| compound | symmetry | functional | formation energy [eV per atom] |
|---|---|---|---|
| TlCu(CO3)(OH) | P6_3/m | r2SCAN+rVV10 | -1.14 |
| Sc3Se2 | Pnma | r2SCAN | -1.45 |